With r2SCAN, we obtain for Hf5NbFe4 (P4/mmm) (remark: doubtful) a density of states within about 0.2 eV of the Fermi energy of 0.377 states/eV per atom.

With HSE06, we obtain for the (11-20) face of PdNi3GeSi (#156) (7.9 Å thick layer) a density of states within about 0.2 eV of the Fermi energy of 0.408 states/eV per atom.

Calculations on HfPdCu (#107) with BLYP yield a density of states within about 0.2 eV of the Fermi energy of 0.422 states/eV per atom and an average electron speed at the Fermi level of 4.889 10⁵ m/s.

With PBEsol+SOC, we obtain for the (11-20) face of Fe3Ga2 (#166) (4.0 Å thick layer) a density of states within about 0.2 eV of the Fermi energy of 0.901 states/eV per atom, a largest atomic spin magnetic moment of 2.540 μ_B and a magnitude of the largest atomic orbital magnetic moment of 0.082 μ_B.

Calculations on Au4InGa2 (R-3m) with r2SCAN yield a density of states within about 0.2 eV of the Fermi energy of 0.366 states/eV per atom.

With HSE06, we obtain for Y2InSn2 (#127) (remark: doubtful) a density of states within about 0.2 eV of the Fermi energy of 0.514 states/eV per atom.

Calculations on the (100) surface of SrRhGa (P4/nmm) (4.4 Å film) with optB88-vdW (remark: doubtful) yield a density of states within about 0.2 eV of the Fermi energy of 0.662 states/eV per atom.

With LDA, we obtain for Sc5Au4In (#123) a density of states within about 0.2 eV of the Fermi energy of 0.829 states/eV per atom.

With HSE06, we obtain for the (100) face of CoTi2Si2 (#127) (5.9 Å thick layer) a density of states within about 0.2 eV of the Fermi energy of 0.562 states/eV per atom.

With HISS, we obtain for BaPtZn (#187) a density of states within about 0.2 eV of the Fermi energy of 0.320 states/eV per atom and an average electron speed at the Fermi level of 6.240 10⁵ m/s.

With BEEF-vdW, we obtain for a two-dimensional structure of NbMo2SSe5 (#8) (2 layers thick) a density of states within about 0.2 eV of the Fermi energy of 0.412 states/eV per atom.

With PBEsol, we obtain for the (010) face of Co4Pd3 (#71) (8.8 Å thick layer) a density of states within about 0.2 eV of the Fermi energy of 1.121 states/eV per atom, a spin polarisation in the vicinity of the Fermi level of -61.94 % and a largest atomic spin magnetic moment of 1.988 μ_B.

With r2SCAN, we obtain for a (10-10)-oriented slab of ZrNi2Si (about 10 Å thick, orientation given in the ordered crystal's axes, with platinum in place of the outermost nickel) a density of states within about 0.2 eV of the Fermi energy of 0.632 states/eV per atom.

With PBEsol, we obtain for the (100) face of Zr2Ge (#139) (7.8 Å thick layer) a density of states within about 0.2 eV of the Fermi energy of 1.181 states/eV per atom.

With HSE06, we obtain for the (111) surface of Mg6Si2N (Fm-3m) (14.6 Å film) a density of states within about 0.2 eV of the Fermi energy of 0.188 states/eV per atom.

With vdW-DF3-opt2, we obtain for the (100) face of NbCu2 (#139) (5.4 Å thick layer) a density of states within about 0.2 eV of the Fermi energy of 1.354 states/eV per atom.